First-principles data

With M05-2X, we obtain for tellurium disulfide (TeS2) (space group C2, monoclinic) a theoretical electronic band gap of 4.34 eV.
Calculations on Rb3KCs4Te4 (space group P-43m, cubic) with MACE-MPA-0 (machine-learned potential) yield a formation energy from the elements of -1.03 eV atom⁻¹.